Computed values

## RbAsS₂ [Cc], (010) in-plane biaxial strain of +2%, no out-of-plane cell relaxation
DFT-LDA results
E_strain: 3.675 meV/atom
mean in-plane normal stress in the tension-positive convention: 0.942 GPa

## CsAuICl [Cm]
GGA-PBEsol results
ρ: 3.738 g/cm3
mean NN distance: 2.631 Å
lattice constant a: 10.13 Å
unit-cell edge length b: 5.865 Å
cell parameter along the c axis: 8.115 Å
angle between the a and c axes of the conventional cell: 114.9 °

## BaAuAgGe₂ [I4̄m2]
r²SCAN results
near-Fermi-level density of states (DOS, window half-width ≈ 0.2 eV): 0.349 states/eV per atom
ħω_p (directional average): 5.246 eV
bare in-plane plasma frequency ωp,ab: 4.686 eV
ħω_p,c: 6.218 eV
orientation-averaged ρλ product: 15.29 10⁻¹⁶ Ω m²
basal-plane ρλ: 18.07 10⁻¹⁶ Ω m²

## BaNiO₃ [P6₃mc], +2.4% strain along the [11̄00] axis, no transverse cell relaxation
GGA-PBEsol results
remark: doubtful: the cells may differ in a second way, such as a distortion that only some of them made, so their differences needn't come from the stated change
E_strain: 4.303 meV/atom
σ (uniaxial, tension positive): 3.794 GPa

## YIrSi₃ [I4mm]
PET-OMat-S (machine-learned potential) results
min. optical phonon freq. at Γ (imag. as negative): 112.8 1/cm

## SnClBr3 [Cc]
r²SCAN+D3(BJ) results
remark: without LO-TO splitting
highest-frequency Γ mode without LO–TO splitting: 346 1/cm

## Cu2HfP2 [P-3m1], at 8 GPa
r²SCAN results
calculated energy gap: 0.00 eV

## Na4H2O2BrCl [Pm], -3% uniaxial strain along [010]
PET-OMat-S (machine-learned potential) results
E_strain: 2.841 meV/atom
σ (uniaxial, tension positive): -1.859 GPa

## Cs2AgBiBr6 [Fm-3m]
HSE results
lattice constant a: 11.41 Å
ρ: 4.749 g/cm3
mean NN distance: 3.088 Å
d_min(Ag–first shell): 2.853 Å
maximum first-shell bond length around silver: 2.853 Å
experimental value: a = 11.271 Å

## A15 Ti₃Pd
HSE results
remark: without LO-TO splitting
highest-frequency Γ mode without LO–TO splitting: 285 1/cm

## AgLa₂Y [P4/mmm]
OFR2 results
formation energy: 0.00 eV/atom

## Ti3Nb3Pt2 [Pmm2]
r²SCAN results
formation energy: -0.62 eV/atom

## SbAs3O4F4 [P1]
HSE06+D3(BJ) results
V/N: 17.0 A^3/atom

## Ti₃RhMnCo [I4/mmm]
GGA-PBEsol results
V/N: 13.2 A^3/atom

## ordered In₀.₂₅Ga₀.₂₅Al₀.₅P₀.₅Sb₀.₅ [P2]
revTPSS results
formation energy: -0.17 eV/atom

## K₂ScF₅ [P4/mmm]
HSE results
V/N: 19.4 A^3/atom

## NaBaScWO₆ [F4̄3m]
DFT-LDA results
V/N: 12.6 A^3/atom

## Al₅Bi₂As₂Sb [R3m]
PBEsol+SOC results
remark: doubtful: it includes the strain energy of another functional's geometry
formation energy: -0.08 eV/atom

## NaLiSrSiO₄ [I4̄], -2% biaxial strain parallel to (001)
r²SCAN results
V/N: 11.8 A^3/atom

## Ba₃Hf₂O₇ [I4/mmm], (100) in-plane biaxial strain of +1.5%, no out-of-plane cell relaxation
GGA-PBEsol results
E_strain: 6.812 meV/atom
mean in-plane normal stress in the tension-positive convention: 4.471 GPa

## Ir₂ZnAl [P4/mmm]
HSE results
min. optical phonon freq. at Γ (imag. as negative): 115.0 1/cm

## InAl₂P₂N [P3m1]
HSE results
remark: doubtful: it includes the strain energy of another functional's geometry
formation energy: -0.50 eV/atom

## NbTi₂SiC₄ [P3m1]
GGA-PBEsol results
formation energy: -0.06 eV/atom

## SnB₂O₃H₂ [P31m]
r²SCAN+rVV10 results
min. optical phonon freq. at Γ (imag. as negative): 144.5 1/cm